Computed values

With HSE06, we obtain for V_Si–3H near the a-SiO2/a-InGaZnO4 interface (1.8 Å into the amorphous SiO2 from interface 1) (remark: one site in one model; includes a wider rearrangement of the stack; an unsure charge correction; not checked against measurements) a total binding energy with respect to 3 isolated H atoms (positive = stable), with the charge state held at -1 of 13.79 eV and an E_bind(3 H) referenced to free atoms, positive for binding, at EF = EC of a-InGaZnO4 of 12.21 eV.